crystal & space group & case & method & remark & result \\
\hline
Ru-Cu-Al compound Ru$_2$CuAl$_3$ & P4/mmm, tetragonal & (110)-oriented surface, slab thickness = 8.6 Å & DFT-PBEsol & - & calculated band gap 0.00 eV \\
indium bismuth telluride In$_3$BiTe$_4$ & I4/mmm, tetragonal & (100)-oriented surface, slab thickness = 15.6 Å & DFT (LDA) & doubtful: it includes the strain energy of another functional's geometry & surface energy 0.37 J/m2 \\
Rh-Ni compound Rh$_2$Ni$_3$ & R$\bar{3}$m, rhombohedral & (0001)-oriented surface, slab thickness = 10.3 Å & DFT-r2SCAN & - & net moment 0.85 μB/atom \\
YScO3 & R-3 & (10-11) surface, 4.5 Å film & r2SCAN+D3(BJ)-ATM & - & surface energy 1.65 J/m2 \\
Sc-Zr-Pt-Pd compound ScZrPtPd & - & thin film exposing the (110) face, approximately 9 Å thick, with Ag on the outermost Pd sites & DFT-HSE06 & - & calculated band gap 0.00 eV \\
Sc-Ir-Ag compound Sc$_4$Ir$_3$Ag & R$\bar{3}$m, rhombohedral & neutral missing Sc atom (next to 3 Ag, 5 Ir and 6 Sc), vs. pure elements, 32 atoms/cell & DFT-r2SCAN & - & defect formation energy 3.28 eV \\
AgCu$_2$PS$_4$ & Pmn2$_1$, orthorhombic & Ni atom occupying an Ag lattice site, 1 in every 4 substituted & DFT-r2SCAN & - & net spin moment of the cell 1 μB; largest spin moment on one atom 0.843 μB \\
Cu$_3$NbS$_3$Se & R3m, rhombohedral & P atom occupying a Se lattice site, 1 in every 4 substituted & PET-OMAD-S (machine-learned potential) & - & substitution energy 1.25 eV \\
Ta2Te3 & C2/m & sheet, 2 layers & r2SCAN+D3(BJ) & - & cleavage energy 0.46 J/m2 \\
ordered Cd$_2$SnSe$_{1.5}$S$_{2.5}$ & Pm, monoclinic & - & PET-MAD-S 1.6 (machine-learned potential) & - & energy of formation -0.65 eV/atom \\
rubidium indium iodide RbIn$_4$I$_5$ & I4/m, tetragonal & (100)-oriented surface, slab thickness = 10.9 Å & TASK & - & ionization energy 5.13 eV \\
vanadium tantalum carbide VTaC$_2$ & C2/m, monoclinic & (100)-oriented surface, slab thickness = 6.5 Å & DFT-r2SCAN & - & work function 3.71 eV \\
HNiOCl(11$\bar{2}$0) surface & P6$_3$mc, hexagonal & slab thickness = 6.6 Å & DFT-r2SCAN & - & net moment 0.50 μB/atom \\
Ta3Nb2N5 & P-6m2 & neutral N vacancy (next to 6 Nb), 40-atom cell & DFT-r2SCAN & - & mean outward shift of the defect site's first shell of neighbours 0.013 Å; largest shift of a host atom 0.023 Å \\
silver palladium oxide Ag$_2$PdO$_2$ & C2/m, monoclinic & - & r2SCAN+rVV10 & - & calculated smallest direct gap 0.951 eV \\
yttrium scandium aluminum nitride YSc$_4$AlN$_6$ & C2/m, monoclinic & - & DFT-PBEsol & - & energy of formation -1.78 eV/atom \\
CsVP2S7 & C2 & neutral S-on-P antisite, 33-atom cell & GW (G0W0@r2SCAN) & doubtful & calculated widest gap near the Fermi level 0.873 eV; calculated gap between filled and empty levels 0.873 eV \\
CaCdPH & P6$_3$mc, hexagonal & Sc atom occupying a Ca lattice site, 1 in every 8 substituted & optB88-vdW & doubtful: it includes the strain energy of another functional's geometry & substitution energy 1.39 eV \\
Hf-Co-Zn compound Hf$_3$Co$_2$Zn$_3$ & P31m, trigonal & Fe atom occupying a Co lattice site, 1 in every 6 substituted & r2SCAN+rVV10 & - & substitution energy 0.78 eV \\
MgHgS2 & Cm & (010) surface, 4.1 Å film & DFT-r2SCAN & - & ionization energy 6.36 eV \\
MgCdZnSe$_2$S & C2, monoclinic & - & DFT-HSE06 & - & calculated band gap 2.63 eV \\
Ni-Au compound Ni$_4$Au$_3$ & I4/mmm, tetragonal & (100)-oriented surface, slab thickness = 5.5 Å & BEEF-vdW & doubtful: it includes the strain energy of another functional's geometry & surface energy 1.14 J/m2 \\
Ni2AlSiGe2 & P1 & - & DFT-PBEsol & - & volume 13.8 Å³/atom \\
YScSb2 & P-3m1 & neutral Sb interstitial, 36-atom cell & r2SCAN+SOC & - & density of states within about 0.4 eV of the Fermi level 0.250 states/eV per atom \\